Computed values

formula, space group, theory, calculated band gap [eV], experimental value
RhS2, P42/mnm, DFT-PBEsol, 0.0, -
rock-salt BaTe, Fm-3m, GW (G0W0@PBEsol), 2.6, -
rock-salt RbI, -, DFT-HSE06, 4.8, band gap 6.37 eV
β-Li3N, -, PBE+D4, 1.3, Li3N (P6/mmm): band gap 2.2 eV (300 K)